Crystal; Symmetry; Case; Functional; Result
Na2Ag2SeTe; P4mm; As substituting for Se, 1 in 4; r2SCAN; "unit cell dimension a 4.365 Å; cell length c 7.425 Å; average nearest-neighbor distance at the 9-coordinate dopant site 2.927 Å; relative variation of the volume per atom -0.078 %"
NbWS2Te2; P3m1, no. 156; Bi(Te) center (next to 3 Nb), x_Bi = 25%; PBE+D3(BJ); "unit cell dimension a 3.340 Å; cell length c 13.09 Å; average nearest-neighbor distance at the 3-coordinate dopant site 3.099 Å; relative variation of the volume per atom -0.438 %"
Ga3PSb2; I-4m2, no. 119; -; PBE; "unit cell dimension a 4.232 Å; cell length c 17.92 Å; mass per unit volume 5.006 g/cm^3; avg. NN distance rNN 2.563 Å; shortest interatomic distance d_min 2.478 Å"
AgCu2Sn; Cmcm; -; PBEsol; "unit cell dimension a 5.833 Å; cell length b 9.574 Å; cell length c 4.390 Å"
GdScSi2; Amm2, no. 38; -; PBE; "unit cell dimension a 3.772 Å; cell length b 4.172 Å; cell length c 10.34 Å; mass per unit volume 5.276 g/cm^3; avg. NN distance rNN 2.674 Å; shortest interatomic distance d_min 2.468 Å"
Zr2CoNiSi4; Pm, no. 6; Hf(Zr) center (next to 2 Ni, 7 Si and 4 Zr), x_Hf = 25%; PBEsol; "unit cell dimension a 5.195 Å; cell length b 3.682 Å; cell length c 6.096 Å; average nearest-neighbor distance at the 13-coordinate dopant site 2.979 Å; relative variation of the volume per atom -0.305 %"
ordered W0.5Mo0.5Se1.5Te0.5; P2/m, no. 10; -; PBE+D3(BJ); "unit cell dimension a 5.761 Å; cell length b 3.338 Å; cell length c 13.07 Å; mass per unit volume 8.515 g/cm^3; avg. NN distance rNN 2.561 Å; β angle of the conventional unit cell 90.96 degrees"
Ca2CuO2Br2; -; S(Br) center in a sheet, substituted fraction x = 1/8; PBEsol; "unit cell dimension a 3.818 Å; height difference Δz between the highest and lowest atoms 5.987 Å; average nearest-neighbor distance at the 5-coordinate dopant site 2.716 Å; change in the in-plane area per atom 0.042 %"